Calculated properties

bilayer of a-Al2O3 on top of a-InGaZn4O7, O atom (bonded to 1 H at 0.97 Å and 3 Al at 1.91 to 1.98 Å; bonded to the added H; 1.8 Å into the amorphous Al2O3 from the interface) at interstitial H (charge +1; 1.1 Å into the amorphous Al2O3 from the interface) in a stack
functional: HSE06 ΔSCF
remark: atoms' shifts narrowly missed their lab check; one small model of the interface
change in the same atom's O 1s binding energy on introducing the defect: 3.23 eV

product complex of the gas-phase reaction Hf(N(CH3)2)3Cp + HOSiH2OSiH2OH → Hf(OSiH2OSiH2OH)(N(CH3)2)2Cp + HN(CH3)2, singlet; second reactant: a molecular model of a pair of neighbouring silanols; surface modeled: silica
functional: ωB97X-D3(BJ)
Hf–N distance (bond broken in the reaction): 2.48 Å
Hf-N Mayer bond order (bond broken by the reaction): 0.30
H–O distance (bond broken in the reaction): 2.46 Å
H-O Mayer bond order (bond broken by the reaction): 0.00
Hf-O bond distance (bond that forms during the reaction): 2.02 Å
Mayer bond order of the Hf–O bond formed in the reaction: 0.82